At the PBE+D3(BJ) level, an As dopant on a Se site (site 3 of 4) in orthorhombic TaNbW2Se8 in Pmm2 (1 in 16) shows a substitution energy E_sub of 1.7 eV. At the MACE-MPA-0 (machine-learned potential) level, a P dopant on a Se site in hexagonal WMoSe2Te2 in P-6m2 (1 in 8) (remark: doubtful: it includes the strain energy of another functional's geometry) shows a substitution energy E_sub of 1.3 eV. According to PET-MAD-S 1.6 (machine-learned potential), a Zn dopant on an Al site in tetragonal CuAlGe2P4 in I-4 (1 in 4) has a substitution energy E_sub of 0.6 eV. According to PBEsol, Rh substituting for Pd in PdSe2 in Pa-3 (1 in 8) has a substitution energy E_sub of -0.5 eV. According to r2SCAN, Pb substituting for Al in In2AlSb3 in P3m1 (1 in 4) (remark: doubtful: it includes the strain energy of another functional's geometry) has a substitution energy E_sub of 0.9 eV. At the PET-MAD-S 1.6 (machine-learned potential) level, a P dopant on a Ge site (site 7 of 11) in triclinic Ge11Si in P1 (1 in 22) shows a substitution energy E_sub of 0.4 eV. At the SevenNet-0+D3(BJ) (machine-learned potential) level, a Bi dopant on a S site (site 1 of 3) in monoclinic W4Se5S3 in Cm (1 in 6) shows a substitution energy E_sub of 2.0 eV. At the PET-OMAD-S (machine-learned potential) level, a S dopant on an As site in CuPt-ordered Ga2PAs (1 in 7) shows a substitution energy E_sub of -0.6 eV. At the PBE level, a N dopant on a C site (site 4 of 6) in trigonal TaSiC2 in P3m1 (1 in 18) shows a substitution energy E_sub of -0.8 eV. At the PBEsol level, Sn substituting for Ta in TiTaSi4 in C2 (1 in 5) shows a substitution energy E_sub of 4.3 eV. At the rev-vdW-DF2 level, a Bi dopant on a Sb site (next to 6 Te) in rhombohedral GeSb2STe3 in R3m (1 in 8) shows a substitution energy E_sub of -0.2 eV. At the r2SCAN level, a Sn dopant on a Ga site in tetragonal digallium pentatelluride in I4/m (1 in 8) shows a substitution energy E_sub of 1.1 eV. At the r2SCAN level, an I dopant on a Se site (site 2 of 3) in rhombohedral Mg2Hg2TeSe3 in R3m (1 in 12) (remark: doubtful: it includes the strain energy of another functional's geometry) shows a substitution energy E_sub of 0.4 eV. According to optB88-vdW, a Sn dopant on an Al site (site 3 of 4) in trigonal Al4Se3S in P3m1 (1 in 16) (remark: doubtful: it includes the strain energy of another functional's geometry) has a substitution energy E_sub of 1.9 eV. According to PBEsol, Al substituting for Si in willemite-II Si3N4 in I-43d (1 in 12) has a substitution energy E_sub of 1.2 eV. According to r2SCAN, a Hf dopant on a Ge site in cubic germanium(IV) nitride in I-43d (1 in 12) has a substitution energy E_sub of -3.4 eV. According to PBE, Cu substituting for Ni in Fe3Co2Ni in P-3m1 (1 in 6) has a substitution energy E_sub of 0.3 eV. At the r2SCAN level, a P dopant on a Se site in trigonal Sn2CdSeTe2 in P3m1 (1 in 4) shows a substitution energy E_sub of 1.4 eV. According to LAK, Sn substituting for Ge in Hf3Ge2 in P4/mbm (1 in 12) (remark: doubtful: it includes the strain energy of another functional's geometry) has a substitution energy E_sub of 1.4 eV. According to r2SCAN, a Ga dopant on a Ge site (site 1 of 2) in trigonal Pd2Ge in P31m (1 in 9) (remark: doubtful: it includes the strain energy of another functional's geometry) has a substitution energy E_sub of -0.4 eV. According to r2SCAN, a Cu dopant on a Mg site (4-fold site) in hexagonal Mg2Hf3O8 in P6_3mc (1 in 4) has a substitution energy E_sub of 5.4 eV. According to LDA, a Sn dopant on a Si site in cubic VCoSi in F-43m (1 in 8) (remark: doubtful: it includes the strain energy of another functional's geometry) has a substitution energy E_sub of 1.7 eV. According to PET-OMat-S (machine-learned potential), a Se dopant on a Sb site in cubic gallium antimonide (1 in 16) has a substitution energy E_sub of -0.4 eV. According to r2SCAN, a Zn dopant on an Al site (site 3 of 4) in orthorhombic TiMoAl4 in Amm2 (1 in 24) has a substitution energy E_sub of 0.3 eV.